{"compound": "Zr3Rh2In3", "space_group": "P-62m", "method": "PET-OMAD-S (machine-learned potential)", "average volume per atom [A^3/atom]": 19.5}